When the recoil ejection of S from the surface of (111) surface of copper, initially bare, with 13.7 sulfur atoms added per square nanometer (S knocked outward at 0° to the surface normal, no atom higher, 4 S-Cu bonds to the substrate, 0.66 nm² supercell at 0 K) is calculated with r²SCAN molecular dynamics (remark: not checked against measurements), the estimated outward translational energy of the desorbed S atom after a recoil of 7.492 eV is 0.16 eV and the estimated outward translational energy of the desorbed S atom after a recoil of 9.655 eV is 2.59 eV.